Calculated properties

Task: estimate the DFT-PBEsol result for TiCu3 in Pmmn (-0.5% uniaxial strain along [100]).
Answer: DOS near E$_F$ (about ±0.2 eV) 0.647 states/eV per atom, total energy per atom referenced to zero strain 0.226 meV atom⁻¹ and uniaxial stress (+ tensile, − compressive) -1.258 GPa

Task: estimate the DFT (r2SCAN) result for AgAsSe in Pnma, no. 62.
Answer: V/N 25.6 A^3/atom

Task: estimate the GW (G0W0 from HSE06) result for GaAl2P2As in P3m1 (at 0.5 GPa).
Answer: computed direct band gap 2.938 eV

Q: What does DFT-PBEsol give for InIrBe$_4$ in F$\bar{4}$3m, no. 216?
A: The polycrystalline Poisson's ratio ν (Hill average) is 0.242, the longitudinal wave velocity of the polycrystalline aggregate is 5.993 km/s, the transverse wave speed c$_T$ in a polycrystalline solid is 3.497 km/s and the θ$_D$ from elastic constants is 526.4 K.

Task: estimate the DFT (r2SCAN) result for ZnCd$_2$Mg$_2$S$_5$ in Imm2, no. 44.
Answer: lowest zone-center optical phonon frequency (negative if imaginary) 44.68 1/cm, average lattice thermal conductivity at room temperature 9.044 W/(m·K) and mean κ$_{lat}$ of the monoisotopic crystal at room temperature 9.328 W/(m·K)

Q: What does AM05 give for Ti$_4$SiC$_2$S in P$\bar{6}$m2, no. 187?
A: The DOS near E$_F$ (about ±0.2 eV) is 0.334 states/eV per atom.

Q: What does SevenNet-l3i5 (machine-learned potential) give for MoTiN$_2$ in I4$_1$/amd, no. 141 (remark: without LO-TO splitting)?
A: The ω$_{max}$(Γ) is 343 1/cm.

Task: estimate the hybrid DFT (HSE06) result for RuV$_2$Ti$_2$ in R$\bar{3}$m, no. 166.
Answer: lowest zone-center optical phonon frequency (negative if imaginary) 168.7 1/cm

Task: estimate the DFT-PBEsol result for In$_5$Ge in Cmmm, no. 65 (remark: without LO-TO splitting).
Answer: ω$_{max}$(Γ) 120 1/cm

Task: estimate the hybrid DFT (HSE06) result for InPtCa$_2$ in P4/mmm, no. 123 (remark: doubtful: it relaxed to a cell whose proportions differ from the given one's by over 8%; without LO-TO splitting).
Answer: ω$_{max}$(Γ) 210 1/cm

Task: estimate the rVV10 result for SiTe$_2$ in Ibam, no. 72 (+1.5% (001) biaxial strain).
Answer: lowest zone-center optical phonon frequency (negative if imaginary) 42.28 1/cm

Q: What does PET-OMat-S (machine-learned potential) give for W$_2$SiGe in Cmmm, no. 65?
A: The lowest zone-center optical phonon frequency (negative if imaginary) is -153.3 1/cm.